* bulk crystalline CoF2 (space group P42/mnm), etch reaction CoF2(s) + 2 Hhfac(g) → Co(hfac)2(g) + 2 HF(g): HSE06-D3(BJ)//r²SCAN+rVV10 (remark: only r2SCAN+rVV10 has a lab check's verdict; another spin state is close in energy) overall reaction energy, normalized per atom removed 1.24 eV
* bulk ZnCl2 (space group Pna21), etch reaction ZnCl2(s) + 2 pyridine(g) → ZnCl2(py)2(g) (py = pyridine): ωB97M-V//r²SCAN+rVV10 (remark: only r2SCAN+rVV10 has a lab check's verdict) overall reaction energy, normalized per atom removed -0.54 eV
* (111) surface of β-PbF2, reaction Pb* + 2 F* + 2 PMe3(g) → Pb vacancy + PbF2(PMe3)2(g) at a top Pb atom (originally bonded to 7 F), 1.35 nm² surface cell: rev-vdW-DF2//r²SCAN+rVV10 (remark: not checked against measurements; the vacancy's form may be peculiar to r2SCAN+rVV10) overall reaction energy, normalized per atom removed 1.91 eV
* MgF2 (110) surface, reaction Mg* + 2 F* + 2 C2H6(g) → Mg vacancy + Mg(C2H5)2(g) + 2 HF(g) at a top Mg atom (originally bonded to 5 F), 1.58 nm² surface cell: r²SCAN+rVV10 (remark: this method missed its lab check on which materials etch) overall reaction energy, normalized per atom removed 10.83 eV
* alpha-AlF3 (01-12) slab with one surplus AlF3 formula unit on the surface, reaction Al* + 3 F* + Hacnac(g) → AlF2(acnac)(g) + HF(g) (acnac = 4-iminopent-2-en-2-olate) at the added Al atom (originally bonded to 5 F), 1.92 nm² surface cell: HSE06-D3(BJ)//r²SCAN+rVV10 (remark: r2SCAN+rVV10 missed its lab check on which materials etch) overall reaction energy, normalized per atom removed 2.10 eV
* bulk crystalline CuCl2 (space group C2/m), etch reaction CuCl2(s) + NH3(g) → CuCl(NH2)(g) + HCl(g): r²SCAN+rVV10 overall reaction energy, normalized per atom removed 2.49 eV
* bulk crystalline MnCl2 (space group R-3m), etch reaction MnCl2(s) + 2 C2H6(g) → Mn(C2H5)2(g) + 2 HCl(g): RPBE//r²SCAN+rVV10 (remark: only r2SCAN+rVV10 has a lab check's verdict) overall reaction energy, normalized per atom removed 5.38 eV
* fluorinated monoclinic ZrO2(-111), with 18.0 F per nm², reaction Zr* + 4 F* + 3 Hhfac(g) → Zr vacancy + ZrF(hfac)3(g) + 3 HF(g) at a top Zr atom (originally bonded to 6 F; already out on the surface, 6.4 Å from its lattice site), in a rebuilt form of the surface, 1.33 nm² cell: rev-vdW-DF2//r²SCAN+rVV10 (remark: r2SCAN+rVV10 missed its lab check on which materials etch; the surface has many rebuilt forms, and lower ones may exist; the surface is metastable, as it has a lower form) overall reaction energy, normalized per atom removed 1.82 eV
* bulk crystalline ZrF4 (space group C2/c), etch reaction ZrF4(s) + 2 Htfac(g) → ZrF2(tfac)2(g) + 2 HF(g) (tfac = trifluoroacetylacetonate): r²SCAN+rVV10 overall reaction energy, normalized per atom removed 2.18 eV
* bulk SnO2 (space group P42/mnm), etch reaction SnO2(s) + 4 Htfac(g) → Sn(tfac)4(g) + 2 H2O(g) (tfac = trifluoroacetylacetonate): rev-vdW-DF2//r²SCAN+rVV10 (remark: only r2SCAN+rVV10 has a lab check's verdict) overall reaction energy, normalized per atom removed 0.84 eV
* bulk crystalline PdCl2 (space group Pnnm), etch reaction PdCl2(s) + HNMe2(g) → PdCl(NMe2)(g) + HCl(g): r²SCAN+rVV10 (remark: another spin state is close in energy) overall reaction energy, normalized per atom removed 3.04 eV
* HfF4 (-111) surface, reaction Hf* + 4 F* + H2(g) → Hf vacancy + HfHF3(g) + HF(g) at a top Hf atom (originally bonded to 6 F), 1.78 nm² surface cell: RPBE//r²SCAN+rVV10 (remark: r2SCAN+rVV10 missed its lab check on which materials etch) overall reaction energy, normalized per atom removed 3.15 eV
* bulk FeCl2 (space group C2/m), etch reaction FeCl2(s) + HI(g) → FeClI(g) + HCl(g): rev-vdW-DF2//r²SCAN+rVV10 (remark: only r2SCAN+rVV10 has a lab check's verdict) overall reaction energy, normalized per atom removed 1.79 eV
* HfF4(100) plus one HfF4 unit, reaction Hf* + 4 F* + 3 SiI4(g) → HfFI3(g) + 3 SiFI3(g) at the added Hf atom (originally bonded to 6 F), 1.52 nm² surface cell: ωB97M-V//r²SCAN+rVV10 (remark: r2SCAN+rVV10 missed its lab check on which materials etch) overall reaction energy, normalized per atom removed 1.45 eV
* bulk crystalline FeF3 (space group R-3c), etch reaction FeF3(s) + HCl(g) → FeF2Cl(g) + HF(g): rev-vdW-DF2//r²SCAN+rVV10 (remark: only r2SCAN+rVV10 has a lab check's verdict) overall reaction energy, normalized per atom removed 1.93 eV
* bulk crystalline LaCl3 (space group P63/m), etch reaction LaCl3(s) + 2 CH3COOH(g) → LaCl(CH3COO)2(g) + 2 HCl(g): ωB97M-V//r²SCAN+rVV10 (remark: only r2SCAN+rVV10 has a lab check's verdict) overall reaction energy, normalized per atom removed 3.28 eV
* bare α-Al2O3(0001), reaction Al* + 3 CH3SH(g) → Al vacancy holding 3 H + Al(SCH3)3(g) at a top Al atom (originally bonded to 3 O), 1.37 nm² cell: ωB97M-V//r²SCAN+rVV10 (remark: r2SCAN+rVV10 missed its lab check on which materials etch) overall reaction energy, normalized per atom removed 0.43 eV
* CaF2 (111) surface, reaction Ca* + 2 F* + 2 C2H6(g) → Ca vacancy + Ca(C2H5)2(g) + 2 HF(g) at a top Ca atom (originally bonded to 7 F), 1.52 nm² surface cell: ωB97M-V//r²SCAN+rVV10 (remark: r2SCAN+rVV10 missed its lab check on which materials etch) overall reaction energy, normalized per atom removed 12.39 eV
* a-HfOF2, reaction Hf* + 4 F* + SiI4(g) → Hf vacancy + HfF3I(g) + SiFI3(g) at a top Hf atom (originally bonded to 6 F), 1.39 nm² surface cell: RPBE//r²SCAN+rVV10 (remark: r2SCAN+rVV10 missed its lab check on which materials etch; one site of one small amorphous model) overall reaction energy, normalized per atom removed 0.63 eV
* CuO(111) at zero adsorbate coverage, reaction Cu* + 2 HCl(g) + 2 NH3(g) → Cu vacancy holding 2 H + CuCl2(NH3)2(g) at a top Cu atom (originally bonded to 3 O), 1.39 nm² surface cell: HSE06-D3(BJ)//r²SCAN+rVV10 (remark: not checked against measurements; another spin state is close in energy; r2SCAN+rVV10 distorts this crystal's cell) overall reaction energy, normalized per atom removed -2.65 eV
* CdF2 (111) surface, reaction Cd* + 2 F* + 2 HCl(g) → Cd vacancy + CdCl2(g) + 2 HF(g) at a top Cd atom (originally bonded to 7 F), 1.50 nm² surface cell: rev-vdW-DF2//r²SCAN+rVV10 (remark: r2SCAN+rVV10 missed its lab check on which materials etch) overall reaction energy, normalized per atom removed 2.23 eV
* MgO(100) at zero adsorbate coverage, reaction Mg* + 2 HCl(g) + DME(g) → Mg vacancy holding 2 H + MgCl2(DME)(g) (DME = 1,2-dimethoxyethane) at a top Mg atom (originally bonded to 5 O), 1.41 nm² surface cell: HSE06-D3(BJ)//r²SCAN+rVV10 (remark: not checked against measurements) overall reaction energy, normalized per atom removed -0.52 eV
* bulk crystalline CuCl (space group F-43m), etch reaction CuCl(s) + Hdmae(g) → Cu(dmae)(g) + HCl(g) (dmae = 2-dimethylaminoethoxide): ωB97M-V//r²SCAN+rVV10 (remark: only r2SCAN+rVV10 has a lab check's verdict) overall reaction energy, normalized per atom removed 3.28 eV
* bulk crystalline InF3 (space group R-3c), etch reaction InF3(s) + 2 NMe3(g) → InF3(NMe3)2(g): r²SCAN+rVV10 overall reaction energy, normalized per atom removed 0.43 eV